Mg6InSn5 (Immm)
functional: r²SCAN
DOS at the Fermi level (SOC included): 0.33 per eV per atom

Au5Ga2Sn2 (C2/m)
functional: r²SCAN
DOS at the Fermi level (SOC included): 0.40 per eV per atom

hexagonal Zr5Bi3 (P63/mcm, No. 193)
functional: r²SCAN
DOS at the Fermi level (SOC included): 0.58 per eV per atom

orthorhombic Sr2AuGa3 (Pmm2, No. 25)
functional: r²SCAN
DOS at the Fermi level (SOC included): 0.29 per eV per atom